Simulation summary

[transition-state theory on r2SCAN+rVV10 (no better than guessing on published processes)] unpassivated Ge(100) with a p(2×2) asymmetric-dimer structure compared to a-SiO₂ with 4.1 OH sites per square nanometer, initial uptake of methylsilane with no inhibitor, p_precursor = 10 Pa (remark: this method missed its lab check on sticking probabilities; first steps on ideal surfaces, not a film's selectivity; one patch of a glass that a learned potential made; the limits are for a further step that takes 1 s or no time; the slab has a lower form; this approach missed its lab check on selectivity): log10(uptake rate on bare Ge / uptake rate on SiO₂) at 500 °C (lower bound) = 4.7, log10(uptake rate on bare Ge / uptake rate on SiO₂) at 600 °C (lower bound) = 2.9, log₁₀ of the bare Ge to SiO₂ uptake-rate ratio at 500 °C (upper limit) = 6.4, log₁₀ of the bare Ge to SiO₂ uptake-rate ratio at 600 °C (upper limit) = 5.8